Task: estimate the HSE06 result for a Ga_{Mo} center in rhombohedral MoS2 (remark: not checked against measurements).
Answer: maximum stable charge state 0.00 e

Task: estimate the r²SCAN with HSE06 band edges result for a Ni_{Ga} center in ordered Ga0.125Al0.875N (Cm) (atomically ordered alloy) (remark: a charge may not be stable; this method missed its lab check).
Answer: maximum stable charge state 2 e

Task: estimate the r²SCAN with HSE06 band edges result for an Al_{Te} center in paratellurite (TeO2) (remark: a further charge may be stable).
Answer: maximum stable charge state -1 e and minimum stable charge q_min -3 e

Task: estimate the r²SCAN with HSE06 band edges result for a Cd_{Ge} center in ordered Ge0.25Si0.75 (P-4m2) (atomically ordered alloy) (remark: a further charge may be stable; this method missed its lab check).
Answer: maximum stable charge state 0.00 e

Q: What does HSE06 give for free-standing 1T-PtSe2 ML with OH in place of one Se atom?
A: The highest stable charge state is 1 e and the most negative thermodynamically stable charge is -1 e.

Task: estimate the HSE06 result for a Cu_{W} center in 2H-WSe2 (remark: this method missed its lab check).
Answer: maximum stable charge state 0.00 e and minimum stable charge q_min -2 e

Q: What does HSE06 give for a C_{i} center in cadmoselite (CdSe) (remark: a lower state may be missing; a further charge may be stable; this method missed its lab check)?
A: The maximum stable charge state is 3 e and the minimum stable charge q_min is 0.00 e.

Task: estimate the r²SCAN with HSE06 band edges result for a Ta_{Ti} center in anatase TiO2 (remark: a further charge may be stable; this method missed its lab check).
Answer: maximum stable charge state 1 e and minimum stable charge q_min 0.00 e

Q: What does r²SCAN+rVV10 with HSE06 band edges give for a P_{i} center in GaSb (remark: a lower state may be missing)?
A: The maximum stable charge state is 1 e and the minimum stable charge q_min is -1 e.

Task: estimate the DD-RSH-CAM result for a Mg_{Ge} center in zinc-blende Ge0.5Si0.5.
Answer: maximum stable charge state 0.00 e and minimum stable charge q_min -2 e

Q: What does r²SCAN with HSE06 band edges give for a Cd_{Al} center in ordered In0.125Al0.875N (Cm) (ordered alloy, Wyckoff position 2a, coordinated by 4 N at an average distance of 1.91 Å) (remark: a further charge may be stable; this method missed its lab check)?
A: The maximum stable charge state is 0.00 e and the minimum stable charge q_min is -1 e.

Task: estimate the r²SCAN+rVV10 with HSE06 band edges result for a H_{i} center in gamma-InSe (R3m) (remark: a lower state may be missing).
Answer: maximum stable charge state 1 e and minimum stable charge q_min -1 e